Computed values

Compound; Space group; Theory; Atomic volume [Å3/atom]
orthorhombic SnMgK₂; Cmcm; r²SCAN; 37.4
Tb2MgNi9Ga3B3; R-3m; r²SCAN; 12.6